Calculated properties

r2SCAN predicts that YCuTe₂ (P3m1) has an E_f of -1.06 eV per atom.